First-principles data

Crystal	Space group	System	Method	Remark	Result
cubic PtMg3 intermetallic	Pm-3m	-	DFT (r2SCAN)	doubtful: two programs disagree under PBEsol	real part of the complex refractive index at 193 nm 0.729
monoclinic MnPtSe2S2	P2/m	superlattice with a 4 + 4 repeat	rev-vdW-DF2	-	real part of the complex refractive index at 193 nm 1.543; k at 193 nm 1.382
tetragonal AgAu2InBi2 intermetallic	P-4m2	-	DFT (r2SCAN)	doubtful: two programs disagree under PBEsol	real part of the complex refractive index at 193 nm 0.946
cubic Fe2CoGa intermetallic	F-43m	-	DFT (r2SCAN)	-	real part of the complex refractive index at 193 nm 1.517; k at 193 nm 1.709
PtCu3	I4/mmm	-	DFT (r2SCAN)	doubtful: two programs disagree under PBEsol	real part of the complex refractive index at 193 nm 1.275
tetragonal TaNbZn4Tl2 intermetallic	P4/mmm	superlattice with a 2 + 2 repeat	DFT (r2SCAN)	-	real part of the complex refractive index at 193 nm 1.448; k at 193 nm 3.169
LiSePS	Pm	-	DFT (PBEsol)	-	real part of the complex refractive index at 193 nm 2.334; k at 193 nm 2.003